Crystal  Space group  Case  Theory  Closest separation of the As atom pair [Å]
Ge₂Si₁₃As  No. 1  middle pair  r2SCAN  3.861
Nb₆Sc₄Ge₅As  No. 1  middle pair  r2SCAN  4.055
TaZr₅AsN₅  No. 8  dopants on nearby sites  r2SCAN  2.734
Sr₂Ba₂Ge₂AsSe₇  No. 1  long dopant–dopant distance  HSE06  6.395